Q: What does r²SCAN give for Pb2SbNbTe6 [P-3m1] (remark: doubtful: it includes the strain energy of another functional's geometry)?
A: The ΔHf is -0.04 eV per atom.

Task: estimate the PET-MAD-S 1.6 (machine-learned potential) result for CuS₂Zn [P3m1].
Answer: ΔHf -0.60 eV per atom

Q: What does optB88-vdW give for Ag₂Ga₂SSe₃ [P3m1] (remark: doubtful: it includes the strain energy of another functional's geometry)?
A: The ΔHf is -0.07 eV per atom.

Q: What does SevenNet-0+D3(BJ) (machine-learned potential) give for SSe₃Sn₂ [C2/m]?
A: The ΔHf is -0.45 eV per atom.

Q: What does PBE give for In₂N₅Sc₃ [R3̄m] (remark: doubtful: it includes the strain energy of another functional's geometry)?
A: The ΔHf is -1.00 eV per atom.

Q: What does PET-MAD-S 1.6 (machine-learned potential) give for As₃In₇P₄ [Cm]?
A: The ΔHf is -0.37 eV per atom.

Task: estimate the LDA result for Al₂RhRu [P4/mmm].
Answer: ΔHf -0.94 eV per atom

Task: estimate the r²SCAN result for GeSn2N4 [Pm] (remark: doubtful: it includes the strain energy of another functional's geometry).
Answer: ΔHf 0.14 eV per atom